DFT results

Compound, Space group, Case, Method, Remark, Substitution energy [eV]
rhombohedral Sn4AgPt2, R-3m, "Ga(Sn) (4-fold site), 1 in 16", SevenNet-l3i5 (machine-learned potential), -, -0.13
tetragonal AuSc5Mg4, P4/mmm, "Mn(Mg) (8-fold site), 1 in 16", PET-OMat-S (machine-learned potential), -, 0.10
trigonal Al8YCa3, P3m1, "Sn(Al) (site 3 of 4), 1 in 24", DFT (LDA), doubtful: it includes the strain energy of another functional's geometry, -0.13
Hf2Zr2S3Se5, P1, "As substituting for Se (site 4 of 5), 1 in 10", rVV10, -, 1.92
beta-Y2Si2O7, C2/m, "Sc(Y), 1 in 6", hybrid DFT (HSE06), doubtful: it includes the strain energy of another functional's geometry, 0.39
rutile GeO2, -, "Li(Ge), 1 in 8", DFT (LDA), doubtful: it includes the strain energy of another functional's geometry, 6.27
tetragonal Ga4CuAg, P4/mmm, "Zn(Ag), 1 in 4", TM, doubtful: it includes the strain energy of another functional's geometry, -0.04
rhombohedral perovskite NiLaO3, -, "Hf(La), 1 in 8", DFT (PBEsol), doubtful, 0.60
Co6BGe2, P-62m, "Zn substituting for Ge, 1 in 6", DFT (r2SCAN), -, 0.13
orthorhombic IrSc3O, Cmcm, "Se(O), 1 in 6", MACE-MPA-0 (machine-learned potential), -, 4.87
Cr3Si-type PtMo3, -, "Cu(Pt), 1 in 8", hybrid DFT (HSE06), -, 1.00
orthorhombic AlGa3Au4La2, C222, "Pd(Au) (site 2 of 3), 1 in 12", hybrid DFT (HSE06), -, -0.52
tetragonal Rh3BSn, I4/mcm, "Ga(Sn), 1 in 6", PET-OMAD-S (machine-learned potential), -, 0.08
tetragonal AgPt3, I4/mmm, "Cd(Ag), 1 in 8", BEEF-vdW, -, -0.81
rhombohedral ZnMg5, R32, "Al(Zn), 1 in 8", WC, doubtful: it includes the strain energy of another functional's geometry, 0.03
cubic SrBa2SeO6, Fm-3m, "Br(O), 1 in 24", r2SCAN+D3(BJ), doubtful: it includes the strain energy of another functional's geometry, 4.15
tetragonal ZnCa2NAs, P4/mmm, "Sb(As), 1 in 6", r2SCAN+SOC, -, 0.44
chalcopyrite GaAgSe2, I-42d, "Au(Ga), 1 in 8", r2SCAN+D4, doubtful: it includes the strain energy of another functional's geometry, 2.94
orthorhombic WTiSi, Pnma, "Nb(Ti), 1 in 8", r2SCAN+SOC, -, 0.39
tetragonal MoTaN, P4/nmm, "Ca(Ta), 1 in 8", DFT (PBEsol), -, 0.48
A15 Mo3Ge, -, "Re(Ge), 1 in 8", vdW-DF3-opt2, doubtful: it includes the strain energy of another functional's geometry, 1.27
beta-HgS, F-43m, "Pt(Hg), 1 in 16", r2SCAN+rVV10, -, 1.52
cubic MoW3, Fm-3m, "Re(W) (next to 8 W), 1 in 24", DFT (PBEsol), -, 0.09
Hf2Ti2Al3, Cmmm, "Na substituting for Hf, 1 in 8", DFT (PBEsol), -, 2.93
rhombohedral PtB, R-3m, "Ga(B), 1 in 14", DFT (r2SCAN), -, 0.57
cubic In2Au, Fm-3m, "Hg(Au), 1 in 8", r2SCAN-L, doubtful: it includes the strain energy of another functional's geometry, 0.91
monoclinic Pt8Ca3Sr, Cm, "Ba(Ca) (next to 1 Ca, 12 Pt and 3 Sr), 1 in 9", hybrid DFT (HSE06), -, 0.43
monoclinic Zr3PbO7, P21/m, "P(O) (site 6 of 7), 1 in 28", DFT (r2SCAN), -, 8.03
trigonal W3V2C2N3, P3m1, "S(N) (next to 6 W), 1 in 12", hybrid DFT (HSE06), -, 3.32
rock-salt ScS, -, "Ni(Sc), 1 in 16", PET-OMat-S (machine-learned potential), -, 1.78
double perovskite InBa2SbO6, -, "Ga(In), 1 in 4", GAM, doubtful: it includes the strain energy of another functional's geometry, 0.03
Heusler AlCo2Ti, -, "Cr(Ti), 1 in 8", PET-OMat-S (machine-learned potential), -, 1.61